First-principles data

- gaseous Rh(CO)(NO)⁺, doublet, cation of: carbonyl(nitrosyl)rhodium: B2GP-PLYP-D3(BJ)//ωB97X-D3(BJ) (remark: spin-contaminated) change in electronic energy from doublet to quartet 0.34 eV
- Zr(MeCp)2Me(OMe) adsorbed on bare Cu(111), coverage 0.67 per nm², intact: r²SCAN+rVV10 net QTAIM charge of the adsorbate 0.05 e, adsorption-induced work function change -1.06 eV
- β-phase Ga<sub>2</sub>O<sub>3</sub> (C2/m) at a doping level of 1.6×10²¹ cm⁻³ (Mo substituting for 4.17% of the Ga atoms), neutral dopant in a periodic supercell, site coordinated by 6 O, undoped r2SCAN lattice parameters, without SOC: HSE06 on r²SCAN geometries (remark: not checked against measurements) valence-band shift ΔE<sub>v</sub> relative to the undoped crystal, aligned at the host cores -0.032 eV, retained spectral weight at the valence band maximum (VBM) 98 %, projection of the VBM state onto Mo 0.1 %, VBM spin splitting (minority − majority) 0.028 eV, conduction-band shift ΔE<sub>c</sub> relative to the undoped crystal, aligned at the host cores 0.128 eV, unfolded spectral weight of the conduction band minimum 97 %
- Li<sub>7</sub>Pb<sub>2</sub> (P-3m1), r2SCAN-relaxed structure: r²SCAN + SOC average Fermi velocity 6.18 ×10⁵ m/s